Ca6RhPt (space group Amm2, #38), neutral V_Ca (site 1 of 4), 24-atom simulation cell, with respect to the elemental phases by HSE06 (remark: doubtful: it includes the strain energy of another functional's geometry) → ΔE_f 1.94 eV
NbRu3Ge2(101) surface (space group P4/mmm, #123), 11.4 Å thick film by optB88-vdW → mean density of states in a window of roughly ±0.2 eV centred on E_F 0.613 states/eV per atom
Zr3IrRh2Zn3(10-10) surface (space group P-62m, #189), 12.6 Å thick film by r²SCAN → mean density of states in a window of roughly ±0.2 eV centred on E_F 0.726 states/eV per atom
Mo2Ru3Si3Ge2 (space group P2/m, #10), neutral V_Ge, 30-atom simulation cell, with respect to the elemental phases by PBEsol → ΔE_f 1.44 eV
HgGaTeI, Zn_Ga in a sheet, on 1 of 9 sublattice sites by PBEsol (remark: doubtful) → vacuum work function 5.15 eV
Fe5Ni (space group P-1, #2) by HSE06 → net magnetic moment μ 2.60 μ_B/atom
Ta3W3C2N4 (space group P3m1), neutral N vacancy (site 1 of 4), 48-atom cell by HSEsol → mean density of states in a window of roughly ±0.4 eV centred on E_F 0.177 states/eV per atom
Zr2Pd2InSb (space group I-42d, #122), Cu_Pd, on 1 of 8 sublattice sites by HSE06 (remark: doubtful: the k-mesh, or the interpolation on it, may be too coarse) → calculated largest spacing between adjacent energy levels near the Fermi level 0.444 eV